Computed values

| Compound | Case | Theory | Distance between the Sc and C atoms whose bond is broken in the reaction [angstrom] | Mayer bond order of the Sc–C bond broken in the reaction | Distance between the H and O atoms whose bond is broken in the reaction [angstrom] | Mayer bond order of the H–O bond broken in the reaction | Distance between the Sc and O atoms that become bonded in the reaction [angstrom] | Sc-O Mayer bond order (bond formed by the reaction) |
|---|---|---|---|---|---|---|---|---|
| the reactant complex of the gas-phase protolysis Sc(MeCp)3 + HCOOH → Sc(HCOO)(MeCp)2 + MeCpH | singlet; MeCpH: 1-methylcyclopentadiene | ωB97X-D3(BJ) | 2.42 | 0.78 | 1.02 | 0.78 | 2.17 | 0.31 |